{"compound": "rhombohedral Zr3O2", "space_group": "R-3c", "method": "GGA-PBEsol", "energy of formation [eV/atom]": -2.23}